{"compound": "Tl3Rh3NpS8", "space_group": "R-3m", "method": "r²SCAN", "magnetic moment per atom [μ_B/atom]": 0.20}